1. N_O near the a-HfO2/a-InGa3Zn2O8 interface, site in the amorphous InGa3Zn2O8 film, 6.4 Å off interface 1, bonds to 2 gallium and 1 indium: TASK (remark: one site in one model; the same calculation in HSE06 missed its lab check) effective correlation energy U (negative for negative-U behavior), charge state 0 0.54 eV
2. interstitial O near the interface of SiO2 on the polar faces of GaN, 0.2 Å into the GaN from interface 1, the Ga face, (0001), of GaN against SiO2, bonded to 4 Ga at charge +2, bonded to 3 Ga at charge -2: HSE06 hybrid DFT (remark: one site in one model; includes a wider rearrangement of the stack; the defect moves or rebonds away from this site; its depth differs with its charge; this method missed its lab check) effective correlation energy U (negative for negative-U behavior), charge state +1 0.37 eV